Computed values

We ran LDA on a sheet of Zr2PtSe2S4 (remark: doubtful: it includes the strain energy of another functional's geometry) and found that its mixing enthalpy ΔH_mix with respect to Zr3Se2S4 and Pt3Se2S4 in the same 2D structure is 67.73 meV/atom.